orthorhombic NbO₇Y₃ (Cmcm) by r²SCAN+D3(BJ) → volume per atom 12.9 Å3/atom
PtSeO4 (Cmcm) by DFT (r2SCAN) → electron effective mass 0.49 mₑ
orthorhombic tridymite (O₂Si) (C222₁), +2% [100] uniaxial strain, lateral dimensions fixed by hybrid DFT (HSE06) (remark: doubtful) → direction-averaged hole mass m_h (harmonic mean) 2.224 mₑ
orthorhombic Al₃Ga₃N₅P (Pmm2), -0.5% [010] uniaxial strain by DFT (PBEsol) → DOS near E_F (about ±0.4 eV) 0.054 states/eV per atom, elastic strain energy 0.178 meV atom⁻¹, σ (uniaxial, tension positive) -1.011 GPa
matlockite-type BaFI (P4/nmm) by DFT (PBEsol) → density 5.651 g/cc, average nearest-neighbour interatomic distance 2.957 angstrom, lattice parameter along the a axis 4.596 angstrom, lattice parameter c 7.882 angstrom, average of the 9 shortest interatomic distances from the I site 3.593 angstrom [observed: a = 4.654, c = 7.962 Å (PbFCl type, single crystal, X-ray diffraction); BaFI (P4/nmm): density 5.45 g/cm³ (Eu-doped)]
Ga5N3P2 (R3m), -1.5% biaxial strain in the (0001) plane by BLYP → DOS near E_F (about ±0.2 eV) 0.048 states/eV per atom
Nb2WVSe8 (Cmmm) by AM05 → DOS near E_F (about ±0.4 eV) 0.740 states/eV per atom, spin polarization near the Fermi level 13.66 %, maximum local spin moment 1.405 μB
tetragonal Co₂CrGe (P4/mmm), (110) plane strained biaxially by -1.6% by DFT (r2SCAN) → magnetic moment per atom 1.00 Bohr magnetons per atom
trigonal Hf₂Se₆V (P3̄1m) by rVV10 → lowest q = 0 optical phonon frequency ν_opt (minus sign if imaginary) 57.04 cm^-1
hexagonal AsHf₄N₂S (P6̄m2) by DFT (PBEsol) → reflectivity at 589 nm 53.84 %, n at 589 nm 2.995, absorption index k at 589 nm 3.161, n at 193 nm 2.119, absorption index k at 193 nm 1.500
tetragonal Au₄In₃La (P4/mmm) by DFT (PBEsol) → DOS near E_F (about ±0.2 eV) 0.492 states/eV per atom
tetragonal tungsten bronze K₃Li₂Nb₅O₁₅ (P4/mbm), (110) plane strained biaxially by +3%, remaining dimensions unchanged by PET-OMat-S+D3(BJ) (machine-learned potential) → elastic strain energy 26.99 meV atom⁻¹, half-trace of the in-plane stress tensor (compression negative) 10.26 GPa